First-principles data

Calculations on the step H2* + F* → HF* + H* on Mo(110) with a preadsorbed F coverage of 10.7 nm⁻² (simulation cell of 1.12 nm² in the surface plane) with RPBE//rev-vdW-DF2 (remark: not checked against measurements; an adsorbed state may be short-lived; the layer rearranges into a higher form than its reference, and a lower one may exist; the layer has a lower arrangement that the search missed) yield a reaction energy (each species adsorbed separately) of 0.26 eV. With rev-vdW-DF2, we obtain for the reaction Ti(CH3NCH2)(N(CH3)2)Cl2* → Ti(N(CH3)2)Cl2* + CH3NCH2* on N/Ti-terminated TiN(100) (remark: this method puts whole depositions too far uphill) a reaction energy (each species adsorbed separately) of 1.05 eV. With optB88-vdW//rev-vdW-DF2, we obtain for WO2Cl2* + Zn* → WO2Cl* + ZnCl* on W(110) (remark: this method puts whole depositions too far uphill; a pose with a barely broken bond is lower) a reaction energy (each species adsorbed separately) of -0.14 eV. With RPBE//rev-vdW-DF2, we obtain for the reaction Al(C2H5)Cl2* → Al(C2H5)Cl* + Cl* on Al/Sc-terminated Al3Sc(111) (remark: this method puts whole depositions too far uphill) a reaction energy (each species adsorbed separately) of -0.26 eV. With r²SCAN+rVV10, we obtain for the reaction Si-N + H2S → Si-SH + H-N of one molecule with one Si-N bond in amorphous Si3N4 (at one 1.65 Å bond picked for a low transition state and for a low product, with the attacked Si bonded to 4 N, and the leaving N to 3 Si at angles of 118° and 132° to the bond) (remark: this method missed its lab check on reaction energies; a learned potential made the glass; the molecule splits at another bond first; the attacked bond doesn't fully break) a reaction energy (from the free gas and the empty glass, negative if favourable) of 0.36 eV. Calculations on the reaction [C4H12NSi]H* + MoCl5 → [C4H12NSi]MoCl4* + HCl at a full inhibitor layer of bis(dimethylamino)dimethylsilane (bound by SiMe2(NMe2)2 + 2 H* → SiC4H13N* + C2H7N; 2.0 per nm²), less one molecule per cell, on W native oxide, modeled as a-WO3 with 4.1 OH/nm² (lateral cell area: 1.46 nm²) with r²SCAN+rVV10 (remark: not checked against measurements; one patch of a glass that a learned potential made) yield a reaction energy (from the separated reactants to the adsorbed products) of 0.94 eV and a reaction energy (from the separated reactants to the separated products) of 1.53 eV. Calculations on the reaction O2* → 2 O* on Rh(111) precovered with 3.0 CH2CHCH2 per nm² (1.01 nm² cell) with r²SCAN+rVV10//rev-vdW-DF2 (remark: not checked against measurements; the slab's lower magnetic state isn't used) yield a reaction energy (each species adsorbed separately) of -2.74 eV. Calculations on the reaction Al(iPr-amd)Cl* → AlCl* + iPr-amd* on Al-terminated θ-CuAl2(001) (iPr-amd: N,N'-diisopropylacetamidinate) with rev-vdW-DF2 (remark: this method puts whole depositions too far uphill) yield a reaction energy (each species adsorbed separately) of 0.31 eV. With RPBE//rev-vdW-DF2, we obtain for the elementary step CH2CH* + * → C2H2* + H* on Ru(0001) (remark: not checked against measurements) a reaction energy (each species adsorbed separately) of -0.44 eV. Calculations on the reaction PH* → H* + P* on Ru/Si-terminated CsCl-type RuSi(110) with r²SCAN+rVV10//rev-vdW-DF2 (remark: not checked against measurements) yield a reaction energy (each species adsorbed separately) of -0.13 eV. Calculations on decomposition of adsorbed Al(CH3)2ClF to adsorbed Al(CH3)ClF and adsorbed CH3 on Al/Ir-terminated IrAl(110) with RPBE//rev-vdW-DF2 (remark: this method puts whole depositions too far uphill) yield a reaction energy (each species adsorbed separately) of -0.84 eV. Calculations on CH3C(O)CHCHCHCH* + O* → CH2C(O)CHCHCHCH* + OH* on Ir(211) with optB88-vdW//rev-vdW-DF2 (remark: not checked against measurements) yield a reaction energy (each species adsorbed separately) of -0.35 eV. With HSE06-D3(BJ)//r²SCAN+rVV10, we obtain for the etch step (*NH)(*O)2SiF + HF(g) + NH3(g) → (*NH)(*O)SiF2 + *OH + NH3(g) (HF breaking the Si-O back bond, with NH3 as the proton's relay; NH in place of one of the site's O neighbours) on α-cristobalite SiO2(101) with 4.9 single silanols per nm² (1.63 nm² cell) (remark: not checked against measurements) a reaction energy (from the separated reactants to the separated products) of 0.27 eV, a reaction energy (from the separated reactants to the separated products, at the best site found) of -0.28 eV and a reaction energy (from the separated reactants to the adsorbed products, before desorption) of -0.28 eV. With optB88-vdW//rev-vdW-DF2, we obtain for splitting of chemisorbed CH3NH2 into adsorbed CH3NH and a hydrogen adatom on Si-terminated TaSi2(10-12) (remark: not checked against measurements) a reaction energy (each species adsorbed separately) of -0.73 eV. Calculations on the reaction O-H* + Hf(MeCp)2Me2 → O-Hf(MeCp)2Me* + CH4 (Hf(MeCp)2Me2 = dimethylbis(methylcyclopentadienyl)hafnium) on amorphous Ta2O5 with 4.7×10¹⁴ OH/cm² (lateral cell area: 1.27 nm²) with ωB97M-V//r²SCAN+rVV10 (remark: not checked against measurements; one patch of a glass that a learned potential made; the slab has a lower form) yield a reaction energy (from the separated reactants to the adsorbed products) of -3.32 eV, a reaction energy (from the separated reactants to the separated products) of -3.04 eV and a desorption energy of the gaseous product of 0.27 eV. With optB88-vdW//rev-vdW-DF2, we obtain for the reaction Ta((CH3)3CN)(N(CH3)2)2* → Ta((CH3)3CN)(N(CH3)2)* + N(CH3)2* on Al-terminated Al3Ta(110) (remark: this method puts whole depositions too far uphill) a reaction energy (each species adsorbed separately) of -0.33 eV. With r²SCAN+rVV10//rev-vdW-DF2, we obtain for the reaction CH3N* → CH3* + N* on Al-terminated Al3Ti(110) (remark: not checked against measurements) a reaction energy (each species adsorbed separately) of 0.19 eV. With HSE06-D3(BJ)//r²SCAN+rVV10, we obtain for the etch step *TiCl2 + *O + HF(g) + H2O(g) → *TiCl2-F + *O-H + H2O(g) (HF splitting its H-F bond over TiCl2 and O, with H2O as the proton's relay) on chlorinated (110) face of rutile-phase TiO2 carrying 2.6 terminally bound and 2.6 bridge-bonded chlorine atoms per nm² (initial bonds (Å) of one Ti at the site: O 1.83, O 1.84, O 1.96, O 2.01, Cl 2.47, Cl 2.50, cell area (nm²): 1.15) (remark: not checked against measurements; includes the strain of a crowded layer; other bonds change too; sensitive to the slab's thickness; the product isn't quite the equation's) a reaction energy (from the separated reactants to the separated products) of -0.44 eV, a reaction energy (from the separated reactants to the adsorbed products, before desorption) of -1.27 eV and a desorption energy of the gaseous product of 0.82 eV. With rev-vdW-DF2, we obtain for splitting of chemisorbed MoOI4 into adsorbed MoI4 and an oxygen adatom on Si-terminated Mo3Si(110) (remark: this method puts whole depositions too far uphill) a reaction energy (each species adsorbed separately) of -0.40 eV. With ωB97M-V//r²SCAN+rVV10, we obtain for the reaction O-H* + Hf(OtBu)4 → O-Hf(OtBu)3* + tBuOH (Hf(OtBu)4 = tetrakis(tert-butoxo)hafnium) at a full inhibitor layer of butylphosphonic acid (bound by BuPO3H2 + OH* → PC4H10O3* + H2O; 3.3 per nm²), less one molecule per cell, on amorphous HfO2 with 6.7×10¹⁴ OH/cm² (lateral cell area: 1.19 nm²) (remark: not checked against measurements; a surface atom is drawn up, over an unknown barrier; one patch of a glass that a learned potential made; the separated products may be too high) a reaction energy (from the separated reactants to the separated products) of -0.05 eV. With rev-vdW-DF2, we obtain for the reaction tmm* → CH2CCH2* + CH2* on Cu(111) (tmm: trimethylenemethane) (remark: not checked against measurements) a reaction energy (each species adsorbed separately) of 1.87 eV. Calculations on the elementary step CH2CH* → CH2C* + H* over the silicon-terminated (021) facet of C49-phase TiSi2 (axis convention a < c < b) with optB88-vdW//rev-vdW-DF2 (remark: not checked against measurements) yield a reaction energy (each species adsorbed separately) of 0.27 eV. Calculations on the reaction Co(CH2CHCH2)(CO)3* → Co(CH2CHCH2)(CO)2* + CO* on Co/Si-terminated CoSi(100) precovered with 3.8 CO per nm² (simulation cell of 1.56 nm² in the surface plane) with r²SCAN+rVV10//rev-vdW-DF2 (remark: this method puts whole depositions too far uphill; the energy of spin polarization is rev-vdW-DF2's; an adsorbed state may be short-lived; the slab's lower magnetic state isn't used) yield a reaction energy (each species adsorbed separately) of -1.89 eV. Calculations on the dissociation of adsorbed CH3CHCH2 into adsorbed CH3CHCH and H on the Hf/N-terminated HfN(100) surface with r²SCAN+rVV10//rev-vdW-DF2 (remark: not checked against measurements; the program warned about an electronic state) yield a reaction energy (each species adsorbed separately) of 0.18 eV. With rev-vdW-DF2//r²SCAN+rVV10, we obtain for the reaction [C5H7O2]* + AlMe2(OiPr) → Me* + [C5H7O2]AlMe(OiPr)* (AlMe2(OiPr) = isopropoxodimethylaluminium) at a full inhibitor layer of acetylacetone (enol) (bound by Hacac + OH* → C5H7O2* + H2O; 3.6 per nm²), less one molecule per cell, on amorphous Al2O3 with 7.2×10¹⁴ OH/cm² (lateral cell area: 1.11 nm²) (remark: not checked against measurements; one patch of a glass that a learned potential made; the slab has a lower form) a reaction energy (from the separated reactants to the adsorbed products) of -0.67 eV. With r²SCAN+rVV10//rev-vdW-DF2, we obtain for the reaction NbCp(CO)4* → Nb(cyclo[CCHCHCHCH])(CO)4* + H* on Si-terminated NbSi2(10-12) (remark: this method puts whole depositions too far uphill; the surface itself rearranges) a reaction energy (each species adsorbed separately) of -0.35 eV. Calculations on the reaction Si-OH + HF → Si-F + H2O of one molecule with one Si-OH bond in amorphous SiO2 (OH/Si = 1/6, modeled as Si36O75H6) (cleavage of one 1.62 Å bond chosen for a low-lying transition state, between an attacked Si bonded to 4 O and a leaving O bonded to 1 H and 1 Si with a bond angle of 122°) with rev-vdW-DF2 on r²SCAN+rVV10 geometries (remark: the same calculation in r2SCAN+rVV10 missed its lab check on reaction energies; the glass is a bond-switching model; counted from a lower form of the glass) yield a reaction energy (from the free gas and the empty glass, with the by-product removed to the gas, negative if favourable) of -0.24 eV. Calculations on the reaction Si-C + H2S → Si-SH + H-C of one molecule with one Si-C bond in non-crystalline SiCN hydrogenated to 39 at.% H (cell formula Si36N22C28H54) (for one representative 1.9 Å Si–C bond, attacked Si coordinated by 1 N and 3 C, leaving C by 1 H and 3 Si, at 104°, 110° and 121° to the breaking bond) with r²SCAN+rVV10 (remark: this method missed its lab check on reaction energies; the glass is a bond-switching model) yield a reaction energy (from the free gas and the empty glass, negative if favourable) of 2.04 eV. Calculations on the reaction Al (adatom) + Ga (top layer) → Al (top layer) + Ga (adatom) (an adatom's exchange into the top layer) on bare GaAs(110) (1.35 nm² slab cell) with rev-vdW-DF2//r²SCAN+rVV10 (remark: not checked against measurements) yield a reaction energy of -0.59 eV. With r²SCAN+rVV10//rev-vdW-DF2, we obtain for the elementary step Al(N(CH3)2)3Cl* → Al(N(CH3)2)2Cl* + N(CH3)2* over the Al–Ni-terminated (110) surface of NiAl (remark: this method puts whole depositions too far uphill) a reaction energy (each species adsorbed separately) of -0.57 eV. With r²SCAN+rVV10//rev-vdW-DF2, we obtain for the reaction CHC* → CH* + C* on Si-terminated MnP-type RhSi(011) (axes b < a < c) (remark: not checked against measurements) a reaction energy (each species adsorbed separately) of 1.59 eV. With HSE06-D3(BJ)//r²SCAN+rVV10, we obtain for the etch step *GaF + HF(g) → *GaF-F + H (on 1 N) (HF splitting its H-F bond; once the site has reacted with 1 HF) on clean (10-10) facet of GaN (periodic slab with a lateral area of 0.99 nm²) (remark: not checked against measurements; other bonds change too) a reaction energy (from the separated reactants to the product) of -2.19 eV.